Computed values

compound  symmetry  functional  remark  CaO–CaTe mixing energy (Fm-3m endmembers as reference) [meV atom⁻¹]
Ca₄TeO₃  #221  LDA  doubtful: the cell and its end members may not have kept one structure  718.2